{"formula": "CaMg2InO", "sg": "#123", "xc": "SevenNet-0 (machine-learned potential)", "remark": "doubtful: the cell and its end members may not have kept one structure", "enthalpy of mixing ΔH_mix from the Pm-3m end members Ca3InO and Mg3InO [meV per atom]": 38.38}